Li₆O₂Te (space group Pnma), ion: Li, by: vacancy, directions: 3 by a search for hops corrected in HSE06 (with a learned potential, which alone relaxed some or all structures) → Em(V_Li) for 3D percolation (HSE06) 0.32 eV
Li₃LaN₂ (space group P3̄m1) by a search for hops corrected in HSE06 (with a learned potential, which alone relaxed some or all structures) (remark: here with no correction for the supercell's size) → Em(V_Li) for 3D percolation (HSE06) 2.42 eV